Y3PdAl5 (P-62m) / DFT-PBEsol / formation energy -0.68 eV per atom
galena (PbS) (Fm-3m), +0.5% uniaxial strain along [110] / DFT-r2SCAN / energy relative to the unstrained cell 0.133 meV/atom / uniaxial stress, positive in tension 0.322 GPa
Ni4Au (C2/m) / DFT-PBEsol (remark: doubtful: it relaxed to a cell whose proportions differ from the given one's by over 8%) / lowest optical phonon at the zone centre (negative if imaginary) 58.63 cm⁻¹
Mg2ZnSSe2 (Cmc21) / DFT-PBEsol / lowest optical phonon at the zone centre (negative if imaginary) 58.03 cm⁻¹ / mean electronic relative permittivity 5.200 / long-wavelength refractive index (mean over directions) 2.280
ZnPt2Si2 (C2/m) / AM05 / formation energy -0.54 eV per atom
ordered RbMgAs0.5Sb0.5 (P4mm) / optPBE-vdW / mean electron effective mass 0.13 electron masses
CsLiMnTe2 (I-4m2), +1.6% biaxial strain in the (001) plane / DFT-r2SCAN (remark: not the ground state; without LO-TO splitting) / highest zone-center phonon frequency 302 cm⁻¹
Pb3SSe2 (C2/m) / DFT-HSE06 / calculated smallest direct gap 0.825 eV
TaTiW (Imma) / DFT (LDA) / density of states within about 0.2 eV of the Fermi level 0.973 states/eV per atom
HfIrAuSn (I-4m2) / PET-OMAD-S (machine-learned potential) / formation energy -0.41 eV per atom
Mg5ZnO6 (P-6m2) / TASK / reflectance at 589 nm 5.233 % / refractive index at 589 nm 1.593 / extinction coefficient at 589 nm 0.000 / refractive index at 193 nm 1.727 / extinction coefficient at 193 nm 0.145
Sr2AgAs (R-3m), on the lattice of Sr2AgP / mBJ / calculated smallest direct gap 1.075 eV